First-principles data

cubic intermetallic V<sub>6</sub>FeNi(111) (Pm-3, no. 200) by DFT-r2SCAN => surface energy 2.97 J/m2
triclinic mercury cadmium titanium telluride Hg<sub>8</sub>Cd<sub>3</sub>TiTe<sub>12</sub>(111) (P1, no. 1) by r2SCAN+rVV10 => surface energy 0.30 J/m2
V2WMo (Fm-3m), (211) surface by DFT-r2SCAN => surface energy 3.30 J/m2
tetragonal niobium palladium phosphide Nb<sub>5</sub>Pd<sub>4</sub>P<sub>4</sub>(301) (I4/m, no. 87) by DFT-r2SCAN => surface energy 1.75 J/m2
cubic intermetallic Li<sub>2</sub>CuSn(331) (Fm-3m, no. 225) by DFT-r2SCAN => surface energy 0.54 J/m2
Gd2ZrO5 (Pnma), (210) surface by DFT-r2SCAN => surface energy 0.91 J/m2
hexagonal intermetallic SrLaGa<sub>4</sub>(11-24) (P6/mmm, no. 191) by DFT-r2SCAN => surface energy 1.07 J/m2
CaBiTaO5 (P21/c), (21-1) surface by DFT-r2SCAN => surface energy 0.72 J/m2
orthorhombic niobium gallium silicide Nb<sub>36</sub>GaSi<sub>23</sub>(111) (Pmm2, no. 25) by DFT-r2SCAN => surface energy 2.39 J/m2
orthorhombic intermetallic TaNb(111) (Cmmm, no. 65) by DFT-r2SCAN => surface energy 2.38 J/m2
orthorhombic CdAl<sub>2</sub>GeN<sub>4</sub>(010) (Pmn2<sub>1</sub>, no. 31) by DFT-r2SCAN => surface energy 1.70 J/m2
orthorhombic intermetallic Ag<sub>6</sub>AuSn(001) (Pmm2, no. 25) by r2SCAN+rVV10 => surface energy 1.07 J/m2
orthorhombic NiGe(101) (Pnma, no. 62), no spin by DFT-r2SCAN => surface energy 1.50 J/m2
monoclinic strontium iron oxide Sr<sub>5</sub>Fe<sub>5</sub>O<sub>14</sub>(100) (C2/m, no. 12) by DFT-r2SCAN => surface energy 1.22 J/m2
orthorhombic samarium rhodium germanide Sm<sub>2</sub>RhGe<sub>3</sub>(113) (Fmmm, no. 69) by DFT-r2SCAN => surface energy 1.24 J/m2
orthorhombic hafnium copper silicide Hf<sub>2</sub>CuSi<sub>4</sub>(010) (Cmcm, no. 63) by DFT-PBEsol => surface energy 1.91 J/m2